[ωB97X-D3(BJ)] gaseous SbH2(NHtBu)⁺, doublet, cation of: (tert-butylamido)dihydridoantimony (remark: the ion is at best metastable): Hirshfeld charge q(Sb) = 0.52 e, charge from Hirshfeld population analysis on each terminal H bound to the central Sb = 0.00 e, Hirshfeld partial charge on the NHC(CH3)3 group = 0.49 e, Hirshfeld ρ_s(Sb) = 0.11, Hirshfeld atomic spin population of each lone hydrogen atom on the central antimony = 0.04, Hirshfeld spin population on the NHC(CH3)3 ligand = 0.83
[ωB97X-D3(BJ)] gaseous SbCl3(thf), name: trichloro(tetrahydrofuran)antimony: Hirshfeld charge q(Sb) = 0.47 e, least positive Hirshfeld charge at a single Cl center = -0.22 e, max. Hirshfeld charge on one Cl atom = -0.17 e, Hirshfeld charge of the coordinated thf = 0.09 e
[ωB97X-D3(BJ)] gaseous SbH2(NEt2)⁻, doublet, anion of: (diethylamido)dihydridoantimony (remark: the ion is at best metastable): Hirshfeld charge q(Sb) = -0.17 e, least positive Hirshfeld partial charge on a single terminal hydrogen at the antimony center = -0.18 e, maximum Hirshfeld charge among terminal H ligands on the Sb center = -0.10 e, Hirshfeld fragment charge q(NEt2) = -0.55 e, Hirshfeld ρ_s(Sb) = 0.62, minimum Hirshfeld spin population ρ_s among H atoms bonded only to the central Sb = 0.02